| Compound | Case | Method | Remark | Result |
|---|---|---|---|---|
| methylated amorphous SiO2 (a model of SiOCH), with 2.8 Si-CH3 and 1.4 OH per nm² | reaction MoF6 → MoF5* + F* (opening one of the surface's Si-O bonds), 1.45 nm² cell | ωB97M-V//r²SCAN+rVV10 | not checked against measurements; one patch of a glass that a learned potential made; the slab may have a lower form | ΔE_rxn (separated reactants → adsorbed products) -0.75 eV |
| reaction MoH2Cp2* + H* → MoHCp2* + H2* on Mo(110) | - | optB88-vdW//rev-vdW-DF2 | this method puts whole depositions too far uphill | reaction energy at infinite separation of the adsorbed species -0.78 eV |
| bare Ru(0001) | reaction [C5H6O2]H* + Hf(NEtMe)4 → [C5H6O2]Hf(NEtMe)3* + HNEtMe (Hf(NEtMe)4 = tetrakis(ethylmethylamido)hafnium) at a full inhibitor layer of acetylacetone (enol) (bound by Hacac → C5H7O2* + ½ H2; 2.5 per nm²), 1.57 nm² cell | r²SCAN+rVV10 | not checked against measurements | ΔE_rxn (separated reactants → adsorbed products) -1.55 eV; energy of the separated products relative to the separated reactants -0.80 eV |
| clean (001) surface of C54-type TiSi2 | reaction C2H3O2* → C2H3O* + O* at a full inhibitor layer of acetic acid (bound by AcOH → C2H3O2* + H*; 3.2 per nm²), A = 1.57 nm² per cell | RPBE//r²SCAN+rVV10 | r2SCAN+rVV10 missed its lab check on layers' densities and losses; the products may lie far above their lowest places; the slab has a lower form | energy of reaction to the adsorbed products 0.08 eV |
| Si(100)-(2×1), with one F on each dimer atom | etch step (*Si)2(*SiF)Si• + SF6(g) → (*Si)2(*SiF)SiF + SF5(g) (the dangling bond taking F from SF6), 1.18 nm² cell | HSE06-D3(BJ)//r²SCAN+rVV10 with a CCSD(T) cluster correction | not checked against measurements; its electronic state is in doubt | reaction energy from the separated reactants to the adsorbed products, before desorption -1.38 eV; E_des of the gaseous product 0.24 eV |
| N2H4* → NH2NH* + H* on Rh(211) already carrying 9.4 × 10¹⁴ NH/cm² | in-plane cell area 1.07 nm² | r²SCAN+rVV10//rev-vdW-DF2 | not checked against measurements; the slab's lower magnetic state isn't used | reaction energy at infinite separation of the adsorbed species -0.29 eV |
| Ti(NH)F4* → Ti(NH)F3* + F* on N/Ti-terminated TiN(100) | - | rev-vdW-DF2 | this method puts whole depositions too far uphill | reaction energy at infinite separation of the adsorbed species 0.00 eV |
| Ir(111) with 1.0×10¹⁴ cm⁻² Br adsorbed on the terrace | etch step *Ir + *Br → IrBr(g) (the Ir is an adatom, and takes Br from the terrace), surface area of 1.02 nm² per cell | r²SCAN+rVV10 | not checked against measurements | ΔE_rxn before desorption of the products -0.33 eV; reaction energy with the product kept adsorbed in its lowest-energy geometry found -0.77 eV |
| non-crystalline Si3N4 with surface concentrations [NH2] = 4.3 nm⁻² and [NH] = 4.3 nm⁻² | etch step (*N)2Si(OH)2 + H2O(g) → (*N)Si(OH)3 + *NH (H2O breaking the Si-N back bond; once the site has reacted with 1 H2O), at the silicon atom that originally has 1.63 and 1.66 Å Si-O bonds and 1.75 and 1.79 Å Si-N bonds, losing the 1.75 Å bond, 1.16 nm² per cell | r²SCAN+rVV10 | not checked against measurements; its edge-sharing tetrahedra may be unusually reactive; one patch of a glass that a learned potential made; one site of one small amorphous model; the surface is metastable, as it has a lower form | product energy relative to the separated reactants 0.05 eV |
| Mo(NH3)F* dissociation to Mo(NH2)F* and H* on the Mo/N termination of β-Mo2N(001) | - | rev-vdW-DF2 | this method puts whole depositions too far uphill | reaction energy at infinite separation of the adsorbed species -1.14 eV |
| amorphous SiBCN with 8 at.% H (Si28B24N54C8H10 model) | reaction Si-N + HF → Si-F + H-N of one molecule with one Si-N bond, mean from a sample of 3 typical bonds | PBE0-D3(BJ) on r²SCAN+rVV10 geometries | the same calculation in r2SCAN+rVV10 missed its lab check on reaction energies; the glass is a bond-switching model; this glass's gap and easiest reactions may be those of defects; many such bonds gave no path; at some sites the attacked bond doesn't fully break | product-state energy with the free molecule plus empty glass as the zero of energy (negative = more stable) -0.20 eV |
| splitting of Ti(CH2)Cl3* into TiCl3* and CH2* on Al-terminated γ-TiAl(110) | - | RPBE//rev-vdW-DF2 | this method puts whole depositions too far uphill; may include the slab's own magnetism | reaction energy at infinite separation of the adsorbed species -0.33 eV |
| CF3C(O)2CHC(CF3)O* dissociation into CHC(CF3)O* and CF3C(O)O* on Cu(111) | - | rev-vdW-DF2 | not checked against measurements | reaction energy at infinite separation of the adsorbed species -0.40 eV |
| the reaction Hf(NH2)Cl4* → Hf(NH2)Cl3* + Cl* on Hf/N-terminated HfN(100) | - | r²SCAN+rVV10//rev-vdW-DF2 | this method puts whole depositions too far uphill; the program warned about an electronic state | reaction energy at infinite separation of the adsorbed species -0.46 eV |